We ran r2SCAN meta-GGA on glassy HfO2-Lu2O3-SiO2 (molar ratio 71.3:17:11.7) (remark: a learned potential made the glass) and found that its static dielectric constant is 15.577.

We ran r2SCAN meta-GGA on glassy HfO2-Ta2O5 (molar ratio 85.1:14.9) (remark: a learned potential made the glass) and found that its static dielectric constant is 20.463.

When glassy TiO2-SiO2-Nb2O5 (molar ratio 52.8:34.8:12.4) is calculated with r2SCAN meta-GGA (remark: a learned potential made the glass), the static dielectric constant is 14.933.

We ran r2SCAN meta-GGA on glassy Al2O3-SrO-P2O5 (molar ratio 38.7:54:7.3) (remark: a learned potential made the glass) and found that its static dielectric constant is 9.051.

When glassy Se52Te27Si21 is calculated with r2SCAN+rVV10 (remark: a learned potential made the glass), the static dielectric constant is 12.8.

We ran r2SCAN meta-GGA on glassy La2O3-Al2O3-SrO-SiO2 (molar ratio 43.9:18.7:26:11.4) (remark: a learned potential made the glass) and found that its static dielectric constant is 19.808.

When glassy Se48Ag18Ge17Sb17 is calculated with r2SCAN meta-GGA (remark: a learned potential made the glass), the static dielectric constant is 21.325.

We ran r2SCAN meta-GGA on glassy SiO2-GeO2 (molar ratio 54:46) (remark: a learned potential made the glass) and found that its static dielectric constant is 4.424.

When glassy Se58Ge35Sb7 is calculated with r2SCAN meta-GGA (remark: a learned potential made the glass), the static dielectric constant is 16.508.

When glassy Zr0.58Hf0.42O2 is calculated with r2SCAN meta-GGA (remark: a learned potential made the glass), the static dielectric constant is 23.322.

We ran r2SCAN meta-GGA on glassy ZrO2-Lu2O3-SiO2 (molar ratio 77.8:8.1:14.1) (remark: a learned potential made the glass) and found that its static dielectric constant is 18.345.

We ran r2SCAN meta-GGA on amorphous Si71B23Zr6 oxide (remark: a learned potential made the glass) and found that its static dielectric constant is 4.214.

When amorphous Si23Ge11Te66 is calculated with r2SCAN meta-GGA (remark: a learned potential made the glass), the static dielectric constant is 13.688.

When glassy Ge47Se31Te22 is calculated with r2SCAN meta-GGA (remark: a learned potential made the glass), the static dielectric constant is 25.994.

When amorphous Ge34As28Te38 is calculated with r2SCAN meta-GGA (remark: a learned potential made the glass), the static dielectric constant is 22.106.

When glassy Ge50Se50 is calculated with r2SCAN meta-GGA (remark: a learned potential made the glass), the static dielectric constant is 19.982.